Simulation summary

Mg3In4Sn [C2/m, no. 12] / DFT (r2SCAN) / In 5s orbital occupancy per atom: 1.4 / centre of gravity of the occupied In 5s states with respect to the Fermi energy: -5.30 eV / In 5p orbital occupancy per atom: 2.4 / centre of gravity of the occupied In 5p states with respect to the Fermi energy: -2.89 eV / Sn 5s orbital occupancy per atom: 1.7 / centre of gravity of the occupied Sn 5s states with respect to the Fermi energy: -7.01 eV
Sr3SeO6 [Cc, no. 9] / DFT (r2SCAN) / Se 4p orbital occupancy per atom: 1.4 / occupied Se 4p band center relative to the valence band maximum: -5.82 eV / O 2p orbital occupancy per atom: 5.1 / occupied O 2p band center relative to the valence band maximum: -2.09 eV
CaY3Pt8 [P3m1] / DFT (r2SCAN) / Y 4d orbital occupancy per atom: 2.0 / centre of gravity of the occupied Y 4d states with respect to the Fermi energy: -3.08 eV / Pt 5d orbital occupancy per atom: 9.0 / centre of gravity of the occupied Pt 5d states with respect to the Fermi energy: -3.52 eV
Cu3Au2Zn8 [Cmmm, no. 65] / DFT (r2SCAN) / Cu 3d orbital occupancy per atom: 9.8 / centre of gravity of the occupied Cu 3d states with respect to the Fermi energy: -3.43 eV / Au 5d orbital occupancy per atom: 9.8 / centre of gravity of the occupied Au 5d states with respect to the Fermi energy: -5.00 eV / Zn 3d orbital occupancy per atom: 10 / centre of gravity of the occupied Zn 3d states with respect to the Fermi energy: -7.53 eV